First-principles data

CrMo₅Nb₆ [Immm, orthorhombic] | DFT-r2SCAN | shortest Nb–Mo distance: 2.76 Å | shortest Nb–Cr distance: 2.79 Å
C₁₆H₁₇ClN₂O₃ [P-1, triclinic] | r2SCAN + spin-orbit coupling | r²SCAN energy gap with spin-orbit interaction: 2.19 eV